Calculated properties

Calculations on a free-standing SnO$_{2}$(001) thin film (rutile, P42/mnm, 10 cation layers) (without adsorbed species) with r2SCAN+rVV10 (remark: not checked against measurements) yield a mean cation Bader charge in cation layer 1 (counted from the surface, mean of both faces) of 2.35 e, a mean cation Bader charge in cation layer 2 (counted from the surface, mean of both faces) of 2.58 e, a mean cation Bader charge in cation layer 3 (counted from the surface, mean of both faces) of 2.60 e, a mean cation Bader charge in cation layer 4 (counted from the surface, mean of both faces) of 2.60 e and a mean cation Bader charge in cation layer 5 (counted from the surface, mean of both faces) of 2.60 e.
Calculations on gaseous 4-MeC6H4NH2 (name: 4-methylaniline) with ωB97X-D3(BJ) yield a zero-point energy of 3.967 eV.
Calculations on a Ga dangling bond (backed by three N) near the interface of SiO2 on the polar faces of GaN (0.7 Å into the GaN from interface 1, the Ga face, (0001), of GaN against SiO2, total charge 0, reaction: Ga• + H2O → Ga-OH + H) with r²SCAN (remark: one path at one site in one model; the released atom ends up bonded, not free; the end is hardly a minimum; more than one step, with one saddle converged; the end differs between HSE06 and r2SCAN; not checked against measurements) yield a reverse barrier of 0.03 eV.
Calculations on Mo(CO)6 adsorbed on a full inhibitor layer of trichloro(propyl)silane (bound by Si(nPr)Cl3 + H* → SiC3H7Cl2* + HCl; 2.6 per nm²), less one molecule per cell, on amorphous Si$_{3}$N$_{4}$ surface with 4.3 NH$_{2}$ nm⁻² and 4.3 NH nm⁻² (simulation cell cross-section 1.16 nm²) with transition-state theory on rev-vdW-DF2//r2SCAN+rVV10 (remark: not checked against measurements; one patch of a glass that a learned potential made; the slab has a lower form; with estimated vibrations) yield a log10 of the rate constant of molecular desorption in s⁻¹ (150 °C) of 12.5.
Calculations on an O atom (bonded to 3 Ga; 3.79 Å from the defect) at interstitial H (charge +1; as a hydroxyl; nearest metals Zn at 2.5 Å, Zn at 2.5 Å, Zn at 2.7 Å, Zn at 2.9 Å and Zn at 3.2 Å) in non-crystalline Ga-Zn oxide of metal composition Ga:Zn = 1:2 with r²SCAN (remark: not checked against measurements; a learned potential made the glass; includes a lasting rearrangement of the glass; without the cell's charged background, about 0.2 eV higher per unit of positive charge; with the core hole its sign may differ) yield an initial-state O 1s binding-energy shift (relative to its element's mean in the defect-free film) of 0.38 eV and an initial-state O 1s binding-energy shift (relative to the same atom without the defect) of -0.05 eV.
Calculations on the reaction Ta(NH3)I* → TaI* + NH3* on N-terminated ε-TaN(10-11) with harmonic transition-state theory on optB88-vdW//rev-vdW-DF2 (remark: the same calculation in rev-vdW-DF2 missed its lab check on barriers) yield a log10 of the forward rate constant in s⁻¹ (200 °C) of 5.2, a log10 of the forward rate constant in s⁻¹ (300 °C) of 6.4, a log10 of the forward rate constant in s⁻¹ (400 °C) of 7.3 and a log10 of the backward rate constant in s⁻¹ (300 °C, per site at unit coverages) of 4.3.
With a collision-limit estimate on ωB97M-V//PBE0-D3(BJ), we obtain for the gas-phase reaction AuI → Au + I (remark: not checked against measurements) a log10 of an upper bound on the high-pressure rate constant in s⁻¹ (200 °C) of -9.4, a log10 of an upper bound on the high-pressure rate constant in s⁻¹ (300 °C) of -5.3 and a log10 of an upper bound on the high-pressure rate constant in s⁻¹ (400 °C) of -2.4.
With rev-vdW-DF2, we obtain for AlH* → Al* + H* on NiAl(110) (Al/Ni termination) a Al-H distance in the transition state (breaking bond) of 2.43 Å, a magnitude of the transition state's imaginary frequency (rigid slab) of 179 cm-1, a net Bader charge on the adsorbate in the transition state of 0.29 e and a zero-point correction to the forward barrier of -0.04 eV.
Calculations on the gas-phase protolysis RhCp(CO)2 + CH3OH → Rh(CH3O)(CO)2 + CpH with ωB97M-V//ωB97X-D3(BJ) yield a Eckart tunneling factor at the highest transition state (100 °C) of 1, a Eckart tunneling factor at the highest transition state (200 °C) of 1, a Eckart tunneling factor at the highest transition state (300 °C) of 1 and a Eckart tunneling factor at the highest transition state (400 °C) of 1.
With r2SCAN+rVV10, we obtain for an F atom (bonded to 3 Mo of the surface) of reacted SiF4 (split into F3Si (on O) and F (on Mo)) on Mo(110) with half a monolayer of O adsorbed at three-fold hollows in a (2×1) pattern (0.89 nm⁻² coverage) (remark: other products may be lower) a shortest bond length F-Mo (to the surface) of 2.12 Å, a longest bond length F-Mo (to the surface) of 2.40 Å and a height above the adsorbate-free surface's top heavy atom of 0.4 Å.
Calculations on an In atom (bonded to 4 O; to 5 O without the defect; 3.08 Å from the defect) at an O vacancy (charge +2; the missing O was bonded to 2 In and 2 Zn; nearest metals Zn at 2.3 Å, In at 2.5 Å, Zn at 2.6 Å, In at 3.1 Å and In at 3.3 Å) in a-In–Ga–Zn–O with cation ratio In:Ga:Zn = 4:2:3 with r²SCAN (remark: such values missed their lab check, which had only other elements; a learned potential made the glass) yield a quadrupole coupling C_Q of ¹¹⁵In of 360 MHz and a field-gradient asymmetry η of 0.55.
With rev-vdW-DF2, we obtain for subsurface interstitial F under the Cu(111) surface (2.0 F atoms/nm², most stable site 2.15 to 4.3 Å deep) (remark: this method missed its lab check on pure metals) an absorption energy (F taken from gaseous HF minus ½ H2, negative if exothermic) of 2.75 eV and an energy relative to F on the surface of 3.04 eV.
Calculations on the gas-phase dissociative electron attachment e⁻ + AuMe(C2H4) → AuMe⁻ + C2H4 with CCSD(T)//ωB97X-D3(BJ) (remark: not checked against measurements) yield a thermochemical threshold energy at 0 K of 0.54 eV.
With RPBE//rev-vdW-DF2, we obtain for *SiHF → *SiH + *F over Rh(111) an activation barrier from the adsorbed reactant of 1.25 eV.
With rev-vdW-DF2, we obtain for the reaction SiH2Br* → SiHBr* + H* on Si-terminated NbSi2(10-12) (remark: not checked against measurements) a reaction energy (each species adsorbed separately) of -0.35 eV.
With rev-vdW-DF2, we obtain for the reaction O2* → 2 O* on Ru(0001) precovered with 2.0 tmm per nm² (1.02 nm² cell, tmm: trimethylenemethane) (remark: not checked against measurements; an adsorbed state may be short-lived; it may split as it lands) a reaction energy (each species adsorbed separately) of -3.54 eV.
With HSE06 on r2SCAN geometries, we obtain for an O atom (bonded to 2 In and 1 Ga; 3.03 Å from the defect) at interstitial H (charge -1; as a hydroxyl; nearest metals In at 2.6 Å, In at 2.6 Å, In at 3.2 Å, Ga at 3.3 Å and Zn at 3.7 Å) in amorphous In-Ga-Zn oxide (In:Ga:Zn = 3:1:1) (remark: such values missed their lab check; a learned potential made the glass; metals trap two of the electrons, and in HSE06 such forms are almost never as stable as charge +1) a quadrupole coupling C_Q of ¹⁷O of 5.64 MHz.
Calculations on reacted AlMe2Cl (split into C2H6Al (on W) and Cl (on W)) on bare W(110) (coverage 0.88 per nm²) with r2SCAN on r2SCAN+rVV10 geometries (remark: other products may be lower) yield a work function with the adsorbate of 4.49 eV.
With RPBE//rev-vdW-DF2, we obtain for the CHNH$_{2}$* ⟶ CHNH* + H* dissociation on the mixed Ru/Si-terminated (110) facet of RuSi (CsCl type) (remark: not checked against measurements) a reaction energy (each species adsorbed separately) of 0.32 eV.
With PBEsol + a Boltzmann size-effect model, we obtain for B27 TiSi (orientation-averaged, single crystal, diffuse surface scattering (p = 0)) (remark: not checked against measurements; its bulk resistivity comes from a calculation that missed its lab check) a square-wire resistivity at 295 K (5 nm wide) of 77.1 μΩ cm, a square-wire resistivity at 295 K (10 nm wide) of 48.1 μΩ cm, a square-wire resistivity at 295 K (20 nm wide) of 33.3 μΩ cm and a square-wire resistivity at 295 K (50 nm wide) of 24.5 μΩ cm.
With scalar-relativistic LDA, we obtain for an isolated system of one neutral chromium atom and one neutral manganese atom (state: lowest found, energy reference: free atoms) (remark: not checked against measurements) an interaction energy (0.5 Å apart) of 1053.9 eV, an interaction energy (0.6 Å apart) of 524.2 eV, an interaction energy (0.7 Å apart) of 273.3 eV, an interaction energy (0.8 Å apart) of 149.3 eV, an interaction energy (0.9 Å apart) of 83.39 eV and an interaction energy (1 Å apart) of 45.65 eV.
Calculations on an O atom (bonded to 1 In, 2 Ga and 1 Zn; 3.44 Å from the defect) at an O vacancy (charge +2; the missing O was bonded to 2 Ga and 1 Zn; nearest metals Zn at 2.0 Å, Ga at 2.2 Å, Ga at 2.3 Å, Ga at 2.5 Å and Ga at 3.3 Å) in a-In–Ga–Zn–O with cation ratio In:Ga:Zn = 2:1:1 with r²SCAN (remark: such values missed their lab check; a learned potential made the glass) yield a quadrupole coupling C_Q of ¹⁷O of 1.76 MHz and a field-gradient asymmetry η of 0.82.
With r2SCAN with semicore states, we obtain for an O atom (bonded to 2 In and 2 Zn at 1.96 to 2.24 Å) in a-In–Ga–Zn–O with cation ratio In:Ga:Zn = 5:1:6 (quenched structure 1, no defects) (remark: such values missed their lab check; a learned potential made the glass) a quadrupole coupling C_Q of ¹⁷O of -1.49 MHz.
With PBE0-D3(BJ)//ωB97X-D3(BJ), we obtain for the gas-phase dissociative ionization e⁻ + MoCl2(NCMe) → MoCl2 + MeCN⁺ + 2 e⁻ (NCMe: acetonitrile) (remark: not checked against measurements) a thermochemical threshold energy at 0 K of 13.58 eV.
With r2SCAN+rVV10, we obtain for the reaction O-GaEt2* + H2O → O-GaEt(OH)* + C2H6 (co-reactant's ligand exchange; following O-H* + GaEt3 → O-GaEt2* + C2H6; the grafted Ga is bonded to one O and one OH of the surface) on hydroxylated α-cristobalite SiO$_{2}$(101) with 4.9 single silanols per nm² (periodic surface cell, 1.63 nm²) a zero-point correction to the activation barrier (from the adsorbed state) of -0.13 eV, a zero-point correction to the transition-state energy (relative to the separated reactants) of -0.03 eV, a zero-point correction to the adsorption energy before reaction of 0.10 eV and a zero-point correction to the reaction energy (from the separated reactants to the separated products) of 0.05 eV.
With PBEsol (partly with r2SCAN force constants) + T-matrix and Boltzmann transport, we obtain for W$_{\mathrm{Si}}$ in diamond cubic Si (neutral charge state, spin moment 2 μ$_{B}$, defect density 1×10²⁰ cm⁻³) (remark: the same calculation in r2SCAN missed its lab check; leaves out scattering by the defect's spin or reorientation; from a small supercell, whose images affect the defect strongly) a mean phonon-defect scattering rate (1 THz) of 2.0 ns⁻¹, a mean phonon-defect scattering rate (1.5 THz) of 42 ns⁻¹, a mean phonon-defect scattering rate (2 THz) of 530 ns⁻¹, a mean phonon-defect scattering rate (3 THz) of 140 ns⁻¹, a mean phonon-defect scattering rate (4 THz) of 140 ns⁻¹ and a mean phonon-defect scattering rate (6 THz) of 110 ns⁻¹.
Calculations on an O atom (neighbours Ga at 1.91 Å (which has 5 O), In at 2.10 Å (4 O), In at 2.22 Å (6 O), In at 2.31 Å (6 O); 3.32 Å from the defect) at an O vacancy (charge +1; the missing O was bonded to 1 In and 2 Ga; nearest metals Ga at 1.7 Å, In at 1.9 Å, Ga at 2.6 Å, Ga at 3.3 Å and In at 3.4 Å) in non-crystalline In-Ga oxide of metal composition In:Ga = 1:1 with r²SCAN (remark: a learned potential made the glass; this form is never the stable one in HSE06) yield a net s spin on the atom (in its PAW sphere) of 0.003 electrons and a net p spin on the atom (in its PAW sphere) of 0.053 electrons.
Calculations on a C atom (bonded to 3 H and Si; one of 3 alike) of intact adsorbed SiMe3(OEt) on am-Al$_{2}$O$_{3}$ with a surface OH concentration of 7.2 per nm² (0.90 nm⁻² coverage) with r2SCAN+rVV10 (remark: one small patch, and a learned potential made the glass; the surface is metastable, as it has a lower form) yield a bond length C-H of 1.09 Å, a bond length C-Si of 1.86 Å and a height above the adsorbate-free surface's top heavy atom of 2.1 Å.
With HSE, we obtain for Pt$_{\mathrm{Hf}}$ in hafnium zirconium oxide HfZrO$_{4}$ [No. 7] (ordered alloy, ground-state structure in each charge state) (remark: the supercell may bias an open shell's anisotropy; not checked against measurements) a slope of the formation energy with tensile biaxial strain in the (001) plane (charge -1, Fermi level at the valence band top) of 22 meV/% and a slope of the formation energy with tensile strain under uniaxial stress along [100] (charge -1, Fermi level at the valence band top) of 8 meV/%.
Calculations on V$_{\mathrm{Al}}$ in wurtzite AlN (charge 0, spin 3/2, about C3v symmetry, nucleus: Al with 4 N at 1.87 to 1.89 Å, 1.88 Å from the atom with the most spin, mean of 3 alike) with r2SCAN on HSE06 geometries (remark: the isotropic part lacks core polarization) yield an isotropic ²⁷Al hyperfine coupling a of -7.45 MHz and an axial ²⁷Al hyperfine coupling b (A∥ = a + 2b) of 0.39 MHz.
Calculations on a vacancy of N in wurtzite GaN [P63mc] (charge 0, spin 1/2, about Cs symmetry, nucleus: N with 4 Ga at 1.94 to 1.95 Å, 3.82 Å from the atom with the most spin, mean of 2 alike) with DD-PBE0 on HSE06 geometries yield an isotropic ¹⁴N hyperfine coupling a of 21.1 MHz, an axial ¹⁴N hyperfine coupling b (A∥ = a + 2b) of 1.67 MHz and a net spin on the atom (in its Voronoi cell) of 0.039 electrons.
With HSE, we obtain for polar orthorhombic (Pca21) ZrO2 with Sr on 3.12% of the cation sites and Ta on 6.25% of the cation sites (stress-free, one quasi-random Zr29Ta2SrO64 cell) (remark: not checked against measurements) a theoretical band gap (counting any defect levels) of 5.3 eV.